gaseous RuCl2(CO)2 (name: dicarbonyldichlororuthenium) was studied in ωB97M-V//ωB97X-D3(BJ), where its ruthenium 4d content of the orbital containing the added electron in the relaxed negative ion equals 58 %, its chlorine 3p content of the orbital containing the added electron in the relaxed negative ion equals 30 %, its oxygen 2p content of the orbital containing the added electron in the relaxed negative ion equals 6 %, its carbon 2p content of the orbital containing the added electron in the relaxed negative ion equals 4 % and its root-mean-square orbital radius r_rms of the excess electron (relaxed anion) equals 1.8 Å.